gaseous Si(iBu)F2, name: difluoro(isobutyl)silicon
functional: CCSD(T)//ωB97X-D3(BJ)
adiabatic electron affinity: 1.72 eV

gaseous Ta(NMe2)3, name: tris(dimethylamido)tantalum
functional: PBE0-D3(BJ)//ωB97X-D3(BJ)
remark: not checked against measurements; the ion is at best metastable
adiabatic electron affinity: -0.05 eV
E(neutral) − E(anion) at the anion's equilibrium geometry: 0.16 eV